bare Cu(111) surface, RuO4 adsorbed on a full inhibitor layer of ethanethiol (bound by EtSH → C2H5S* + ½ H2; 6.1 per nm²), less one molecule per cell,, in-plane cell area 1.48 nm² by r²SCAN+rVV10 (remark: not checked against measurements; the inhibitors move aside, over an unknown barrier) => molecular adsorption energy (negative if bound) -3.02 eV
a-Si3N4 slab terminated by NH2 (4.3 nm⁻²) and NH (4.3 nm⁻²), tetrakis(ethylmethylamido)hafnium adsorbed on a full inhibitor layer of acetic acid (bound by AcOH + NH2* → C2H3O2* + NH3; 4.3 per nm²), less one molecule per cell,, in-plane cell area 1.16 nm² by HSE06-D3(BJ)//r²SCAN+rVV10 (remark: not checked against measurements; crowded by its periodic images; one patch of a glass that a learned potential made; the slab has a lower form) => molecular adsorption energy (negative if bound) -1.16 eV
amorphous SiO2 with 4.1 OH per nm², (cyclopentadienyl)trimethoxohafnium adsorbed on a full inhibitor layer of acetic acid (bound by AcOH + OH* → C2H3O2* + H2O; 3.4 per nm²), 1.45 nm² cell by optB88-vdW//r²SCAN+rVV10 (remark: not checked against measurements; one patch of a glass that a learned potential made; the slab has a lower form) => molecular adsorption energy (negative if bound) -1.03 eV
bare W(110), MoCl5 adsorbed on a full inhibitor layer of isopropanol (bound by iPrOH → C3H7O* + ½ H2; 4.0 per nm²), 1.48 nm² cell by r²SCAN+rVV10 (remark: not checked against measurements; the inhibitors move aside, over an unknown barrier) => molecular adsorption energy (negative if bound) -4.99 eV
bare Ru(0001), HfI4 adsorbed on a full inhibitor layer of (dimethylamino)trimethylsilane (bound by SiMe3(NMe2) → SiC5H14N* + ½ H2; 1.9 per nm²), 1.57 nm² cell by rev-vdW-DF2//r²SCAN+rVV10 (remark: not checked against measurements) => molecular adsorption energy (negative if bound) -0.38 eV
bare Mo(110) surface, bis(ethylcyclopentadienyl)ruthenium adsorbed on a full inhibitor layer of bis(dimethylamino)dimethylsilane (bound by SiMe2(NMe2)2 → SiC6H17N2* + ½ H2; 2.0 per nm²), in-plane cell area 1.54 nm² by r²SCAN+rVV10 (remark: not checked against measurements) => molecular adsorption energy (negative if bound) -0.79 eV
amorphous HfO2 with 6.7 OH per nm², (cyclopentadienyl)trimethoxohafnium adsorbed on a full inhibitor layer of bis(dimethylamino)dimethylsilane (bound by SiMe2(NMe2)2 + H* → SiC4H12N* + C2H7N; 1.7 per nm²), less one molecule per cell,, 1.19 nm² cell by rev-vdW-DF2//r²SCAN+rVV10 (remark: not checked against measurements; one patch of a glass that a learned potential made) => molecular adsorption energy (negative if bound) -1.54 eV
amorphous Al2O3 with 7.2 OH per nm², MoO2Cl2 adsorbed on a full inhibitor layer of trichloro(propyl)silane (bound by Si(nPr)Cl3 + H* → SiC3H7Cl2* + HCl; 2.7 per nm²), 1.11 nm² cell by r²SCAN+rVV10 (remark: not checked against measurements; one patch of a glass that a learned potential made; the slab has a lower form) => molecular adsorption energy (negative if bound) -0.74 eV
bare TiN(100), bis(ethylbenzene)molybdenum adsorbed on a full inhibitor layer of aniline (bound by aniline → C6H6N* + ½ H2; 4.5 per nm²), less one molecule per cell,, 1.78 nm² cell by rev-vdW-DF2//r²SCAN+rVV10 (remark: not checked against measurements; a structure isn't fully relaxed) => molecular adsorption energy (negative if bound) -0.75 eV
amorphous TiO2 with 4.1 OH per nm², MoO2Cl2 adsorbed on a full inhibitor layer of (dimethylamino)trimethylsilane (bound by SiMe3(NMe2) + H* → SiC3H9* + C2H7N; 3.4 per nm²), 1.46 nm² cell by optB88-vdW//r²SCAN+rVV10 (remark: not checked against measurements; one patch of a glass that a learned potential made) => molecular adsorption energy (negative if bound) -0.61 eV